crystal  space group  system  functional  mean C–Sn distance (defect C to 3 Sn neighbours) [Å]  net spin magnetic moment [μB]
rutile SnO2  P42/mnm  C on O's site, charge -1, C2v symmetry  DFT-r2SCAN  2.072  1